formula, symmetry, case, functional, mean atomic volume [Å³/atom]
Mo3S3Te5W, Pm, P = 4 GPa, vdW-DF, 23
Cr2K2O13Ta4, C2/m, -, PBE+U, 15
O8SiSnV2, Imm2, -, GGA-PBEsol, 10
Ga4S2SeTe, P3m1, -, PBE+D3(BJ), 24